Calculated properties

At the r²SCAN level, the Y-Ni-In compound YNi4In6 in #121 shows an elastic shear modulus of 56.4 GPa, a Young's modulus of 142 GPa, a Poisson's ratio ν of 0.26, a density of 8.04 g cm⁻³, a bulk modulus (K) of 98.4 GPa and a universal elastic anisotropy index of 0.23.
At the r²SCAN+rVV10 level, the 121Sb Mössbauer spectrum of Sr2ZnSbAs in #36 shows an isomeric shift of Sb referred to InSb of 1.24 mm/s, an e²qQ for Sb of 4.35 mm/s, an EFG Vzz (Sb) of -9.91 ×10²¹ V/m² and an asymmetry parameter of the electric field gradient at Sb of 0.71.